Si dangling bond (backed by two Si and one Ge) with added OH near the interface of SiO2 on Si0.5Ge0.5(001) strained to Si, 0.8 Å deep in Si₀.₅Ge₀.₅, measured from interface 2 by HSE06 (remark: one site in one model; shallow levels aren't counted; a lower structure may be missing; its depth differs with its charge) -> stable charge across the gap of Si0.5Ge0.5 0.00 e